- La2YSc3O9 (lanthanum yttrium scandium oxide) (P4/mmm, tetragonal): r²SCAN effective mass of electrons 0.68 m₀
- Ga2AlN3 (gallium aluminum nitride) (P3m1, trigonal), -1.5% strain applied along the [11-20] axis: PW91 effective mass of electrons 0.20 m₀
- Cd3ZnS3Se (Ima2, orthorhombic): LDA effective mass of electrons 0.09 m₀
- Li5BiO (F-43m): r²SCAN effective mass of electrons 0.08 m₀
- GeSi11 (P-4m2, tetragonal), (001) plane strained biaxially by +2.4%: revPBE (remark: doubtful: the gap is so narrow that the bands may be inverted) effective mass of electrons 0.28 m₀
- TiCl4 (titanium chloride) (P2/c, monoclinic): PBE+D3(BJ) (remark: doubtful) effective mass of electrons 3.79 m₀
- CdSiMoO6 (P312, trigonal): LDA+U effective mass of electrons 1.16 m₀
- HSnPO3, 2D sheet, in-plane uniaxial ε = +0.75%, ⊥ shortest lattice translation: r²SCAN effective mass of electrons 1.53 m₀
- W3MoS4Se4 (Pm, monoclinic), +1.5% uniaxial deformation along [010], cell otherwise fixed: r²SCAN+rVV10 (remark: doubtful) effective mass of electrons 0.66 m₀
- ScGaAl2N4 (scandium gallium aluminum nitride) (Cm, monoclinic), -4.5% strain applied along the [010] axis: r²SCAN effective mass of electrons 0.31 m₀
- Ge4SSe3 (Pm, monoclinic), (001) plane strained biaxially by -0.8%: LDA (remark: doubtful: the k-points may have missed a band edge, or a crossing of bands) effective mass of electrons 0.22 m₀
- HfZrS4, sheet: GLLB-SC (remark: doubtful) effective mass of electrons 0.46 m₀
- In2GeSiO7 (Cm), -3% uniaxial strain along [100]: GLLB-SC effective mass of electrons 0.36 m₀
- InGa2N3 (indium gallium nitride) (Cm, monoclinic), -1% strain applied along the [010] axis: PW91 effective mass of electrons 0.07 m₀
- Y3InAlN5 (Cm): GGA-PBEsol effective mass of electrons 0.40 m₀
- Tl3ClBr2 (P-6m2, hexagonal): GGA-PBEsol effective mass of electrons 0.24 m₀